Calculated properties

| Formula | Space group | System | Theory | Remark | Result |
|---|---|---|---|---|---|
| ZrHfO4 | Pc, #7 | La on the Hf site adjacent to Ti on the Hf site, polar orthorhombic phase, Hf and Zr in alternate (001) planes, charge 0, spin 1/2, about C1 symmetry, nucleus: Zr with 7 O at 2.03 to 2.29 Å, 2.26 Å from the atom with the most spin | HSE | a lower, rearranged state exists | integrated spin magnetization in the atom's Voronoi volume -0.005 electrons; s-projected spin magnetization within the atom's PAW sphere -0.001 electrons; d contribution to the site's PAW-sphere spin magnetisation -0.004 electrons |
| 4H-SiC | P63mc | Cl on C's site next to P on Si's site, 4H polytype, charge -1, spin 1/2, on the hexagonal site of C and the quasi-cubic site of Si, about C1 symmetry, nucleus: C with 4 Si at 1.88 to 1.90 Å, 4.42 Å from the atom with the most spin | r2SCAN on HSE06 geometries | - | integrated spin magnetization in the atom's Voronoi volume 0.016 electrons |
| monoclinic ZrO2 | P21/c | C on O's site next to Ta on Zr's site, charge 0, spin 1/2, on the O site with 4 Zr at a mean 2.21 Å, about C1 symmetry, nucleus: C with 1 Ta at 2.04 Å and 3 Zr at 2.25 to 2.35 Å, part of the defect and with the most spin | r2SCAN on HSE06 geometries | this charge is never the stable one | integrated spin magnetization in the atom's Voronoi volume 0.679 electrons |
| monoclinic HfO2 | P2_1/c, #14 | C on the O site adjacent to W on the Hf site, charge -2, spin 1, on the O site with 4 Hf at a mean 2.20 Å, about C1 symmetry, nucleus: Hf with 6 O at 2.08 to 2.30 Å and 1 C at 2.10 Å, 3.88 Å from the atom with the most spin | DD-PBE0 on HSE06 geometries | - | integrated spin magnetization in the atom's Voronoi volume 0.056 electrons |